Calculated properties

RhFr₂F₅ [#123]; GGA-PBEsol; mean density of states in a window of roughly ±0.4 eV centred on E_F 0.679 states/eV per atom; spin polarisation in the vicinity of the Fermi level -4.92 %; largest local magnetic moment (spin contribution) 0.109 μB